When Cl8 Fe2 K1 Rb1 [C2/m] is calculated with r²SCAN+U+rVV10, the computed band gap is 2.78 eV.
We ran HSE on Br6 Cs1 Pb1 Y1 [P312] and found that its computed band gap is 4.85 eV.
We ran HSE on Ag1 O7 Si2 Zr1 [C2] and found that its computed band gap is 2.09 eV.
When La2 Mn1 S5 Y1 [Cmc21] is calculated with r²SCAN, the computed band gap is 0.00 eV.
When C6 F4 I2 [P21/c] is calculated with HSE, the computed band gap is 4.03 eV.
We ran HSE on Cl6 Ga1 Li2 Sc1 [R3] and found that its computed band gap is 3.90 eV.
When Br1 H1 I1 Pa1 [R3m] is calculated with HSE, the computed band gap is 0.29 eV.
We ran HSE on C5H3N3O5 [Pna21] and found that its computed band gap is 3.24 eV.